Task: estimate the r2SCAN on HSE06 geometries result for a vacancy on the gallium sublattice paired with arsenic-site nitrogen (V_Ga–N_As) in AsGa (charge -1, spin 1, about Cs symmetry, nucleus: As with 4 Ga at 2.45 to 2.49 Å, 4.09 Å from the atom with the most spin, mean of 2 alike) (remark: the isotropic part lacks core polarization; in a test radical the isotropic part was over 25% off the all-electron value).
Answer: Fermi contact hyperfine constant of ⁷⁵As 16.6 MHz and axial hyperfine interaction parameter b for ⁷⁵As (where A∥ = a + 2b) 8.11 MHz

Task: estimate the DD-PBE0 on HSE06 geometries result for oxygen-site nitrogen paired with silicon-site arsenic (N_O–As_Si) in alpha-quartz O2Si (charge -1, spin 1/2, about C1 symmetry, nucleus: As with 1 N at 1.70 Å and 3 O at 1.80 to 1.95 Å, part of the defect and with the most spin) (remark: this charge is never the stable one; the isotropic part lacks core polarization).
Answer: Fermi contact hyperfine constant of ⁷⁵As 3782 MHz and axial hyperfine interaction parameter b for ⁷⁵As (where A∥ = a + 2b) 114 MHz

Q: What does r2SCAN on HSE06 geometries give for As on Si's site next to interstitial H in 4H-SiC (P63mc) (4H polytype, charge +1, spin 1/2, on the quasi-cubic site of Si, about Cs symmetry, nucleus: As with 3 C at 1.92 Å, part of the defect and with the most spin) (remark: this charge is never the stable one; the isotropic part lacks core polarization; in a test radical the isotropic part was over 25% off the all-electron value)?
A: The Fermi contact hyperfine constant of ⁷⁵As is 1579 MHz and the axial hyperfine interaction parameter b for ⁷⁵As (where A∥ = a + 2b) is 156 MHz.